Calculations on N on C's site next to O on C's site in C in Fd-3m (charge 0, Cs symmetry, atom: the defect's N, with 3 C as neighbours) with r²SCAN yield a highest single-atom vibrational wavenumber with all other atoms frozen of 993 cm⁻¹, an Einstein-oscillator wavenumber ν̃_E for one atom vibrating along its second-stiffest axis in an otherwise rigid lattice of 988 cm⁻¹ and an Einstein wavenumber along the softest principal axis (all other atoms fixed) of 764 cm⁻¹.

Calculations on I diffusing interstitially in IrO2 (iridium oxide) in No. 136 (at the highest saddle for diffusion in three dimensions, I next to 5 O and 2 Ir) with r²SCAN (remark: rough, from a coarse k-mesh) yield a V_rel of 19.7 Å3.

Calculations on an ordered alloy formed by replacing 1 out of every 8 N atoms with O in AlN (aluminum nitride) in No. 186 (wurtzite structure, neutral Al8N7O cell of symmetry P1, in tension along [0001], other stresses relaxed) with r²SCAN (remark: not checked against measurements; the cell distorts with no load, and only one orientation of that was followed; a metastable form, as the cell has a lower one with no load; earlier instabilities weren't tested) yield a solute-induced relative change in the host's ideal strength in tension of -14.9 %.

Calculations on N on O's site next to Y on Zr's site in monoclinic ZrO2 in P21/c (charge +3, spin 1/2, on the O site with 3 Zr at a mean 2.09 Å, about C1 symmetry, nucleus: Y with 6 O at 2.16 to 2.35 Å, part of the defect, 3.63 Å from the atom with the most spin) with HSE06 (remark: the isotropic part lacks core polarization) yield an A_iso(⁸⁹Y) of -0.22 MHz and a ⁸⁹Y uniaxial hyperfine constant (A∥ − a_iso)/2 of -0.12 MHz.

With rev-vdW-DF2, we obtain for the band of the Si-O stretch of OH bonded to Si (mixed with the bend of OH bonded to Si; the lower in wavenumber of 2 such; 2 modes per cell) at the reacting site after the step O-H* + SiMe3(OEt) → O-SiMe2(OEt)* + CH4 on α-cristobalite SiO2(101) with a single-silanol density of 4.9 nm⁻² (1.6 nm² cell) (remark: such values missed their lab check in r2SCAN+rVV10; the product may have lower forms) an intensity-weighted ⟨ν̃_harm⟩ of 897 cm⁻¹.

With rev-vdW-DF2, we obtain for S substituting for Cu at the coincidence interface of Al-terminated θ-CuAl2(001) with two sheets of graphene (one solute atom per 1.08 nm², matched at 3:20 surface cells, rotated by 15°, graphene strained by 3.5% and -0.4%) (remark: not checked against measurements; an idealized interface, with no sites tried inside the graphene; the solute relaxes over 1 Å off that site) a segregation energy from its most stable form, off the lattice sites beside an empty Cu site, in bulk CuAl2 (negative if bound) (most stable site) of -1.52 eV.

Calculations on the gas-phase oxidative addition WCp2 + H2S → WHCp2(SH) with ωB97M-V//ωB97X-D3(BJ) (remark: this method missed its lab check on activation energies; part of the path wasn't followed, so the barrier may be higher; strong spin-orbit coupling is left out) yield a ΔH‡(298 K) relative to separated reactants on the triplet surface of 37.7 kJ/mol.

Calculations on a Cl atom (bonded to 2 Hf of the surface) of the adsorbed product of the step SiCl4 → SiCl3* + Cl* on clean (-111)-oriented monoclinic HfO2 surface (coverage 0.76 per nm²) with HSE06 ΔSCF on r2SCAN+rVV10 geometries (remark: its lab check passed, but had no case like this; the product may have lower forms) yield an EB(Cl 2p3/2) (adsorbate-free surface E_vac = 0, calibrated to one experimental line) of 203.40 eV.

With RPBE//rev-vdW-DF2, we obtain for *CHCHCCHCH → *CHCHCCHC + *H over Rh(100) an ETS − EIS, with the adsorbed reactant as initial state of 1.03 eV.

Calculations on a C vacancy complexed with a S substitutional on C in 4H-silicon carbide (on the hexagonal site of C and the quasi-cubic site of C, net spin 0 μB at charge +2 and 1 μB at charge +1) with DD-r2SCAN (remark: such values missed their lab check) yield a photon energy of vertical emission on electron capture at charge +2, if radiative of 1.14 eV, a vertical photoionisation energy for electron release from charge state +1 of 2.59 eV, an Eem^vert (h⁺ capture, initial q = +1) of 0.91 eV and a vertical absorption energy for exciting a valence band electron to the defect at charge +2 of 2.36 eV.

Calculations on the etch step (*Si)2(*SiH)GeH → the surface without it + GeH2(g) (GeH2 leaving, with its neighbour's H) on (2×1)-reconstructed Si0.5Ge0.5(100) surface with each dimer atom terminated by one hydrogen atom (at the Ge that starts bonded to H at 1.54, Si at 2.40, Si at 2.41 and Si at 2.44 Å, whose 2.41 Å bond breaks, whose 2.40 Å bond breaks, whose 2.44 Å bond breaks, 1.22 nm² cell) with RPBE//r2SCAN+rVV10 (remark: r2SCAN+rVV10 missed its lab check on barriers; for the first to leave a perfect terrace; one random arrangement of the alloy; the products lie above the transition state; the saddle covers only part of the step) yield a reaction barrier height of 1.43 eV.

With r2SCAN+rVV10, we obtain for the reaction Cu* + CNCH3(g) → Cu(CNCH3)* at a top Cu atom (originally bonded to 4 Cl) on CuCl2 (001) (1.67 nm² cell) (remark: not checked against measurements; a lower magnetic state may exist; a structure isn't fully relaxed; another spin state is close in energy; includes a change of distant moments; its electronic state is in doubt) a reaction energy ΔE for taking up the ligand of -0.30 eV.